Calculated properties

Q: What does BEEF-vdW give for TlInAl2Po4 (space group P4/nbm) (remark: doubtful: it includes the strain energy of another functional's geometry)?
A: The energy relative to the I422 order is 0.154 meV/atom.

Task: estimate the HSE12 result for SrCaB4C4 (space group P4/nbm) (remark: doubtful: it includes the strain energy of another functional's geometry).
Answer: energy relative to the I422 order -11.01 meV/atom